DFT (PBEsol) gives TaIr (P4/mmm) (remark: without LO-TO splitting) a maximum zone-center phonon frequency (no LO-TO splitting) of 179 cm-1.
MACE-MPA-0 (machine-learned potential) gives MgAg₄Sn (F4̄3m) a formation energy from the elements of 0.0 eV atom⁻¹.